| formula | space group | theory | formation energy from the elements [eV/atom] |
|---|---|---|---|
| AlBNP | Pmm2 | HSE06 hybrid DFT | -0.35 |